DFT results

compound, space group, method, bulk elastic modulus [GPa]
Ru₇Rh₂Ni, P3m1, PET-OMat-S (machine-learned potential), 271